DFT results

Calculations on MnFeIr2Co2In2 (P-4m2) with BEEF-vdW yield an atomic volume of 14.9 Å3/atom.

Calculations on Sc4BSb2 (I4/mmm) with DFT (PBEsol) yield an atomic volume of 21.2 Å3/atom.

Calculations on TiSe3 (Cmcm) with GFN1-xTB (tight binding) yield an atomic volume of 18.6 Å3/atom.

Calculations on Ag2HfSO6 (Fm-3m) with DFT (PBEsol) yield an atomic volume of 10.4 Å3/atom.

Calculations on VMnFeGa (F-43m) (uniaxial strain ε = +1.2% along [111]) with DFT (PBEsol) yield an atomic volume of 11.6 Å3/atom.

With HSE06 hybrid DFT, we obtain for NaGaTe2 (P-4m2) ((001) plane strained biaxially by -1%) an atomic volume of 33.9 Å3/atom.

With DFT (PBEsol), we obtain for iron antimonate (I4_1md) ((001) plane strained biaxially by -1.2%) an atomic volume of 10.8 Å3/atom.

Calculations on NaPdSb (P6_3/mmc) with DFT (PBEsol) yield an atomic volume of 19.4 Å3/atom.

With PET-OMAD-S (machine-learned potential), we obtain for HfNbCSb (P-3m1) an atomic volume of 16.2 Å3/atom.

With DFT (PBEsol), we obtain for Hf3Pt (Pm-3n) an atomic volume of 18.9 Å3/atom.

Calculations on Cd2ZnS2Se (P3m1) with Stillinger-Weber (force field) yield an atomic volume of 24.0 Å3/atom.

With r2SCAN meta-GGA, we obtain for CrRu5 (P-62m) an atomic volume of 13.2 Å3/atom.

Calculations on YSn3 (Cmcm) (at 2 GPa) with DFT (PBEsol) yield an atomic volume of 25.0 Å3/atom.

With DFT (PBEsol), we obtain for PdNi3Au3In3 (P3m1) ((0001) plane strained biaxially by -2.4%) an atomic volume of 16.4 Å3/atom.

With SevenNet-0 (machine-learned potential), we obtain for Pd4Ag2Hg (Immm) an atomic volume of 16.9 Å3/atom.

Calculations on Sc5C3N (P6_3mc) with BEEF-vdW yield an atomic volume of 15.8 Å3/atom.